UBeAcN<sub>3</sub> [P2<sub>1</sub>/m] was studied in DFT-r2SCAN, where its volume equals 15 Å³ per atom.
Within r²SCAN+rVV10, InCuI<sub>2</sub>Br<sub>2</sub> [P1] is found to have a volume of 34 Å³ per atom.
Within DFT-r2SCAN, Rh<sub>2</sub>Mg<sub>2</sub>P [P4/mbm] is found to have a volume of 16 Å³ per atom.
PdMgY<sub>2</sub> [P4/mmm] was studied in DFT-r2SCAN, where its volume equals 24 Å³ per atom.
CeSrF<sub>6</sub> [Fm-3m] was studied in DFT-r2SCAN, where its volume equals 24 Å³ per atom.
AuCa<sub>2</sub>Ge [P4/mmm] was studied in DFT-r2SCAN, where its volume equals 24 Å³ per atom.
K2BaHgSb2 [Pmc21] was studied in r²SCAN+rVV10, where its volume equals 35 Å³ per atom.
Ba2Pd3Sn5 [Ibam] was studied in DFT-r2SCAN, where its volume equals 26 Å³ per atom.
C13H22O4 [P-1] was studied in r²SCAN+rVV10, where its volume equals 8 Å³ per atom.
Co<sub>6</sub>Hf<sub>3</sub>Si<sub>2</sub> [Im-3m] was studied in DFT-r2SCAN, where its volume equals 13 Å³ per atom.
Within DFT-r2SCAN, La2Rh3IrGe4 [P-4m2] is found to have a volume of 19 Å³ per atom.
Within DFT-r2SCAN, Zn4In2Ga5 [C2/m] is found to have a volume of 19 Å³ per atom.